First-principles data

## bare Ru(0001), surface Ru atom (bonded to 9 Ru, and to N of the adsorbate; 0.1 Å above the adsorbate-free surface's top heavy atom) beside intact adsorbed NMe3, coverage 0.99 per nm²
r²SCAN+rVV10 results
shortest bond length Ru-Ru: 2.63 Å
longest bond length Ru-Ru: 2.73 Å
bond length Ru-N (to the adsorbate): 2.29 Å